1. a free-standing (110) film of 16 cation layers cut from rock salt (Fm-3m) MgO, bare: r²SCAN+rVV10 (remark: not checked against measurements) mean cation Bader charge in cation layer 1 (counted from the surface, mean of both faces) 1.65 e, mean cation Bader charge in cation layer 2 (counted from the surface, mean of both faces) 1.66 e, mean cation Bader charge in cation layer 3 (counted from the surface, mean of both faces) 1.67 e, mean cation Bader charge in cation layer 4 (counted from the surface, mean of both faces) 1.67 e, mean cation Bader charge in cation layer 5 (counted from the surface, mean of both faces) 1.67 e, mean cation Bader charge in cation layer 6 (counted from the surface, mean of both faces) 1.67 e
2. a free-standing (100) film of 8 cation layers cut from tetragonal (P42/nmc) Hf0.5Zr0.5O2, indexed on a 3.6 × 3.6 × 5.2 Å cell, Hf and Zr in alternate planes, with 3 H2O taken up on each face per 37 Å² cell: r²SCAN+rVV10 (remark: not checked against measurements; it may have no barrier to the lower form; only metastable) mean cation Bader charge in cation layer 1 (counted from the surface, mean of both faces) 2.65 e, mean cation Bader charge in cation layer 2 (counted from the surface, mean of both faces) 2.68 e, mean cation Bader charge in cation layer 3 (counted from the surface, mean of both faces) 2.67 e, mean cation Bader charge in cation layer 4 (counted from the surface, mean of both faces) 2.68 e
3. substrate-free brookite-type TiO₂ film ((001) orientation, 6 cation layers), 2 O removed from each face of the 50 Å² slab cell with 2 F added for each one, indexed using cell edges of 9.2, 5.4 and 5.1 Å: r²SCAN+rVV10 (remark: not checked against measurements) mean cation Bader charge in cation layer 1 (counted from the face with the higher vacuum level) 2.35 e, mean cation Bader charge in cation layer 2 (counted from the face with the higher vacuum level) 2.35 e, mean cation Bader charge in cation layer 3 (counted from the face with the higher vacuum level) 2.35 e, mean cation Bader charge in cation layer 4 (counted from the face with the higher vacuum level) 2.35 e, mean cation Bader charge in cation layer 5 (counted from the face with the higher vacuum level) 2.34 e, mean cation Bader charge in cation layer 6 (counted from the face with the higher vacuum level) 2.35 e
4. a free-standing (001) film of 3 cation layers cut from polar orthorhombic (Pca21) HfO2, polar axis c, with 1 × (F⁻ added on the positive face and O replaced by F on the negative face) per 26 Å² cell: r²SCAN+rVV10 (remark: not checked against measurements) mean cation Bader charge in cation layer 1 (counted from the polarization's positive face) 2.63 e, mean cation Bader charge in cation layer 2 (counted from the polarization's positive face) 2.66 e, mean cation Bader charge in cation layer 3 (counted from the polarization's positive face) 2.64 e
5. free-standing wurtzite (P6_3mc) ZnO(112̄0) slab with 10 cation layers, uncapped, biaxial strain: -2%: r²SCAN+rVV10 (remark: not checked against measurements) mean cation Bader charge in cation layer 1 (counted from the surface, mean of both faces) 1.22 e, mean cation Bader charge in cation layer 2 (counted from the surface, mean of both faces) 1.26 e, mean cation Bader charge in cation layer 3 (counted from the surface, mean of both faces) 1.27 e, mean cation Bader charge in cation layer 4 (counted from the surface, mean of both faces) 1.27 e, mean cation Bader charge in cation layer 5 (counted from the surface, mean of both faces) 1.27 e
6. free-standing (001) slab of tetragonal (P42/nmc) ZrO₂ with 4 cation layers, top and bottom surfaces each with 2 H₂O added per 26 Å², Miller indices of the 3.6 × 3.6 × 5.2 Å cell: r²SCAN+rVV10 (remark: not checked against measurements; the film left that phase as it relaxed, and what it became depends on the search) mean cation Bader charge in cation layer 1 (counted from the surface, mean of both faces) 2.72 e, mean cation Bader charge in cation layer 2 (counted from the surface, mean of both faces) 2.68 e
7. a free-standing (100) film of 6 cation layers cut from θ (C2/m) Al2O3, indexed on a 11.8 × 2.9 × 5.6 Å cell, in-plane lattice relaxed, with areas as cut, bare: r²SCAN+rVV10 (remark: not checked against measurements) mean cation Bader charge in cation layer 1 (counted from the surface, mean of both faces) 2.50 e, mean cation Bader charge in cation layer 2 (counted from the surface, mean of both faces) 2.50 e, mean cation Bader charge in cation layer 3 (counted from the surface, mean of both faces) 2.50 e
8. free-standing wurtzite (P6_3mc) AlN(0001) slab with 4 cation layers, 2×2 surface unit cell, area 33 Å², 3 F⁻ added to the positively charged face and an equal number of H⁺ to the negatively charged face: r²SCAN+rVV10 (remark: not checked against measurements) mean cation Bader charge in cation layer 1 (counted from the polarization's positive face) 2.44 e, mean cation Bader charge in cation layer 2 (counted from the polarization's positive face) 2.41 e, mean cation Bader charge in cation layer 3 (counted from the polarization's positive face) 2.41 e, mean cation Bader charge in cation layer 4 (counted from the polarization's positive face) 2.41 e
9. free-standing (011̄2)-cut membrane of corundum-structured Ga₂O₃ (R3̄c) comprising 8 cationic layers, top and bottom surfaces each with 1 HF added per 27 Å², Miller indices of the 5.0 × 5.0 × 13.4 Å cell: r²SCAN+rVV10 (remark: not checked against measurements) mean cation Bader charge in cation layer 1 (counted from the surface, mean of both faces) 1.98 e, mean cation Bader charge in cation layer 2 (counted from the surface, mean of both faces) 1.96 e, mean cation Bader charge in cation layer 3 (counted from the surface, mean of both faces) 1.98 e, mean cation Bader charge in cation layer 4 (counted from the surface, mean of both faces) 1.98 e
10. free-standing SnO₂ in the rutile structure (P42/mnm, (101) slab, thickness = 6 cation layers), in-plane lattice constants optimized, areas taken before relaxation, unpassivated: r²SCAN+rVV10 (remark: not checked against measurements) mean cation Bader charge in cation layer 1 (counted from the surface, mean of both faces) 2.48 e, mean cation Bader charge in cation layer 2 (counted from the surface, mean of both faces) 2.60 e, mean cation Bader charge in cation layer 3 (counted from the surface, mean of both faces) 2.61 e